First-principles data

According to harmonic phonons (r2SCAN, with PBEsol+U's Born charges), trigonal CrTl₂LiF₆ in P-3m1 has a zero-point energy by r2SCAN of 42.2 meV per atom, a top of the phonon spectrum by r2SCAN of 562 cm⁻¹, a lowest phonon among the waves that double the cell (negative if imaginary) by r2SCAN of 18 cm⁻¹, a ratio of the lowest phonon gap's upper edge to its lower (1 if there is no gap) by r2SCAN of 1.18, a root-mean-square displacement of Li along one axis at 0 K by r2SCAN of 0.1027 Å and a mean frequency of Li's vibrations by r2SCAN of 266 cm⁻¹.